Computed values

Compound & Symmetry & Functional & Calculated density [g/cm3] & Mean nearest-neighbour (NN) spacing [angstrom] & Lattice parameter a [angstrom] & b [angstrom] & Lattice parameter c [angstrom] & Mean first-shell distance at the Al site [angstrom] \\
\hline
Al$_{3}$RhGa$_{2}$ & Immm, orthorhombic & DFT (r2SCAN) & 5.619 & 2.571 & 2.844 & 4.212 & 15.95 & 3.044 \\